Simulation summary

compound & case & functional & remark & d(C_ads–Mo_surf), shortest [Å] & shortest Mo_mol···Mo_surf contact [Å] & d(N_ads–Mo_surf), shortest [Å] & height of the precursor's Mo relative to the undisturbed layer's topmost non-H atom [Å] & Bader net charge of the adsorbate [e] \\
\hline
bare (110) face of molybdenum & dicarbonyl(methylcyclopentadienyl)(nitrosyl)molybdenum adsorbed on a full inhibitor layer of aniline (bound by aniline → C6H6N* + ½ H2; 2.6 per nm²), less one molecule per cell,, 1.54 nm² surface unit cell & r2SCAN+rVV10 & the adsorbed molecule has taken so much charge that it has all but reacted & 2.11 & 2.68 & 1.98 & 0.0 & -3.06 \\